First-principles data

r2SCAN meta-GGA gives orthorhombic Pb4SSe2Te (space group Fmmm, orthorhombic) (remark: doubtful) an extinction coefficient at 589 nm of 1.933. r2SCAN meta-GGA predicts that AgSnTlS3 (space group Cmcm) (+1.6% biaxial strain in the (001) plane, other dimensions held) (remark: doubtful) has an extinction coefficient at 589 nm of 0.541. HSE06 hybrid DFT predicts that Mg2Pb2S2TeSe (space group Pm) (remark: doubtful: two programs disagree under PBEsol) has an extinction coefficient at 589 nm of 0.001. HSE06 hybrid DFT predicts that orthorhombic ordered ZnSe0.125Te0.875 (space group Pmm2, orthorhombic) (+2.4% shear strain between [100] and [001]) (remark: doubtful) has an extinction coefficient at 589 nm of 0.022 and an extinction coefficient at 193 nm of 2.211. DFT (PBEsol) predicts that trigonal Pt-Ni compound Pt2Ni (space group P-3m1, trigonal) (remark: doubtful: two programs disagree under PBEsol) has an extinction coefficient at 589 nm of 4.649. DFT (PBEsol) gives orthorhombic niobium arsenide (NbAs) (space group Pnma, orthorhombic) (remark: doubtful: two programs disagree under PBEsol) an extinction coefficient at 589 nm of 2.346. DFT (PBEsol) predicts that TaPd7 (space group C2/m) (remark: doubtful: two programs disagree under PBEsol) has an extinction coefficient at 589 nm of 4.422. Hartree-Fock gives monoclinic Ag4C4N4STe3 (space group Pm, monoclinic) (+4.5% biaxial strain in the (001) plane, other dimensions held) (remark: doubtful) an extinction coefficient at 589 nm of 0.000. TASK gives Pb3CdSe4 (space group Amm2) (at 1 GPa) (remark: doubtful) an extinction coefficient at 589 nm of 0.115. DFT (PBEsol) gives tetragonal Mn-Fe-Pd-Ni compound MnFe4Pd2Ni (space group P4/mmm, tetragonal) (remark: doubtful: two programs disagree under PBEsol) an extinction coefficient at 589 nm of 4.176 and an extinction coefficient at 193 nm of 1.914. r2SCAN+rVV10 gives monoclinic As4S3Se2 (space group C2/c, monoclinic) (-3.6% uniaxial strain along [100], other dimensions held) (remark: doubtful) an extinction coefficient at 589 nm of 0.959. SCAN predicts that tetragonal ordered W0.75Mo0.25O3 (space group I4mm, tetragonal) (remark: doubtful) has an extinction coefficient at 589 nm of 0.518. HSE06 hybrid DFT predicts that Li4CdN2 (space group C2/m) (+2.4% biaxial strain in the (0001) plane, other dimensions held) (remark: doubtful) has an extinction coefficient at 589 nm of 0.000. r2SCAN meta-GGA predicts that tetragonal ordered Cd0.8Zn0.2S (space group I-4m2, tetragonal) (-0.8% biaxial strain in the (001) plane) (remark: doubtful) has an extinction coefficient at 589 nm of 0.250. DFT (PBEsol) predicts that trigonal ruthenium bismuth oxide (Ru2BiO6) (space group P-31m, trigonal) (+3% biaxial strain in the (0001) plane) (remark: doubtful: two programs disagree under PBEsol) has an extinction coefficient at 589 nm of 0.799. HSE06 hybrid DFT predicts that β-C2NiO4 has an extinction coefficient at 589 nm of 0.000.